Task: estimate the r2SCAN with semicore states result for an O atom (bonded to 2 In, 1 Ga and 1 Zn at 1.99 to 2.29 Å) in amorphous In-Ga-Zn oxide (In:Ga:Zn = 2:1:2) (defect-free, quenched sample 1) (remark: such values missed their lab check; a learned potential made the glass).
Answer: C_Q (e²qQ/h) of ¹⁷O 1.66 MHz

Q: What does RPA@PBEsol//r2SCAN+rVV10 give for NH3 adsorbed on bare Ge(100), with buckled dimers (p(2×2)) (coverage 0.78 per nm², intact) (remark: this method missed its lab check)?
A: The adsorption energy, negative when adsorption is favourable is -1.05 eV.

Task: estimate the PBEsol ΔSCF on HSE06 geometries result for a Ga atom (bonded to 4 N at 1.95 to 1.96 Å; 3.4 Å from the defect's centre; 4.2 Å into the Al0.25Ga0.75N from the interface at the Ga face (0001) of GaN) at interstitial H (charge +1; 5.4 Å into the Al0.25Ga0.75N from the interface at the Ga face (0001) of GaN) in a stack of pseudomorphic Al0.25Ga0.75N on GaN(0001) (remark: atoms' shifts narrowly missed their lab check; one small model of the interface; the alloy is an ordered stand-in).
Answer: Ga 2p core-level shift relative to the same atom in the defect-free structure 0.32 eV, initial-state part of the defect-induced Ga 2p BE shift (same atom, with vs. without the defect) 0.32 eV and core-hole screening contribution to the Ga 2p shift with respect to the same atom in the absence of the defect 0.00 eV

Task: estimate the CCSD(T)//PBE0-D3(BJ) result for the gas-phase reaction SiClI3 → SiClI + I2 (remark: not checked against measurements).
Answer: enthalpy of reaction at 298 K 281.3 kJ mol⁻¹

Task: estimate the transition-state theory on r2SCAN+rVV10 result for one He atom in SiO2 (amorphous) (single-cell bottleneck in a ring containing 7 silicon and 7 oxygen atoms, center-to-nearest-atom distance 2.12 Å in the pristine glass, closest approach 2.35 Å between He and O) (remark: not checked against measurements; a learned potential made the glass; uncertain by an order of magnitude or more).
Answer: log₁₀ gas permeability in mol·m/(m²·s·Pa), that cell, dilute limit, 25 °C -16.7, log₁₀ gas permeability in mol·m/(m²·s·Pa), that cell, dilute limit, 200 °C -15.3, log₁₀ gas permeability in mol·m/(m²·s·Pa), that cell, dilute limit, 400 °C -14.6 and log₁₀ gas permeability in mol·m/(m²·s·Pa), that cell, dilute limit, 900 °C -13.9

Task: estimate the rev-vdW-DF2 result for Zn filling a single Rh vacancy 0.5 Å beneath the MnP-type RhSi(011) surface with Si termination (unit cell with b < a < c) (remark: this method missed its lab check on pure metals).
Answer: substitutional formation energy E_form (Zn supplied by solid zinc, Rh removed to solid rhodium) 1.47 eV and segregation energy ΔE_seg referenced to a like site 3.3 Å beneath the surface (negative values favour this site) -0.36 eV

Q: What does ωB97M-V//r2SCAN+rVV10 give for the etch step (*O)2(*SiH)SiF + HF(g) → (*O)2SiF2 + *SiH2 (HF breaking the Si-Si dimer bond; O inserted in two of its back bonds) on Si(100)-(2×1), with one H on each dimer atom (1.18 nm² cell) (remark: r2SCAN+rVV10 missed its lab check on barriers)?
A: The activation energy E_a, referenced to the adsorbed state is 1.77 eV, the energy of the transition state relative to the isolated reactants is 1.49 eV and the reverse barrier is 3.51 eV.

Q: What does transition-state theory on PBEsol with r2SCAN+rVV10's prefactor give for a single Rh adatom supported on a MoS2 monolayer sheet (remark: the same calculation in r2SCAN+rVV10 missed its lab check on barriers)?
A: The adatom hop rate per path along the easy diffusion direction at 25 °C is 0.012 s⁻¹, the adatom hop rate per path along the easy diffusion direction at 100 °C is 10 s⁻¹, the adatom hop rate per path along the easy diffusion direction at 250 °C is 24000 s⁻¹ and the adatom hop rate per path along the easy diffusion direction at 400 °C is 1.7e+06 s⁻¹.